Simulation summary

ZrTiO4 [P2/c], -1% biaxial strain in the (010) plane
functional: rigid-ion Morse (force field)
strain energy: 1.935 meV/atom
mean in-plane normal stress in the tension-positive convention: -2.407 GPa

bct Sn [#139], ε_biax = +2.4% in the (110) plane, all other strains zero
functional: GFN1-xTB (tight binding)
remark: doubtful: it relaxed to a cell whose proportions differ from the given one's by over 8%
strain energy: 27.65 meV/atom
mean in-plane normal stress in the tension-positive convention: 8.772 GPa

33R-SiC [#160], uniaxial strain ε = -0.5% along [1-100]
functional: DFT (PBE)
strain energy: 0.382 meV/atom
axial stress under uniaxial loading (tensile positive): -2.301 GPa

CdCu2O3 [P3m1], -0.8% biaxial strain in the (0001) plane
functional: SevenNet-l3i5 (machine-learned potential)
strain energy: 0.780 meV/atom
mean in-plane normal stress in the tension-positive convention: -1.167 GPa

SnGeTe2 [R-3m], +1.6% biaxial strain in the (0001) plane
functional: DFT-LDA
strain energy: 4.016 meV/atom
mean in-plane normal stress in the tension-positive convention: 1.403 GPa

CuP2 [#14], ε_biax = +1% in the (010) plane, all other strains zero
functional: SevenNet-l3i5+D3(BJ) (machine-learned potential)
strain energy: 2.163 meV/atom
mean in-plane normal stress in the tension-positive convention: 2.192 GPa

AuTe2I [Pmma], +2.4% biaxial strain in the (001) plane
functional: DFT (PBEsol)
strain energy: 6.741 meV/atom
mean in-plane normal stress in the tension-positive convention: 1.499 GPa

ordered In0.5Al0.5P [#115], uniaxial strain ε = +1% along [110]
functional: GFN1-xTB (tight binding)
strain energy: 0.414 meV/atom
axial stress under uniaxial loading (tensile positive): 0.572 GPa

1T-SnSe2 [P-3m1], +3% shear strain between [1-100] and [11-20]
functional: MACE-MPA-0+D3(BJ) (machine-learned potential)
strain energy: 2.178 meV/atom
σ_shear: 0.904 GPa

WMoGeSi3 [Amm2], -0.5% biaxial strain in the (100) plane
functional: DFT (PBEsol)
strain energy: 1.235 meV/atom
mean in-plane normal stress in the tension-positive convention: -2.825 GPa

CoAgCu2Al6 [#156], uniaxial strain ε = -0.8% along [0001]
functional: SevenNet-l3i5 (machine-learned potential)
strain energy: 0.307 meV/atom
axial stress under uniaxial loading (tensile positive): -0.815 GPa

SrCr2As2 [#139], uniaxial strain ε = +2.4% along [001]
functional: PET-OMat-S (machine-learned potential)
remark: doubtful: it relaxed to a cell whose proportions differ from the given one's by over 8%
strain energy: 1.740 meV/atom
axial stress under uniaxial loading (tensile positive): 1.227 GPa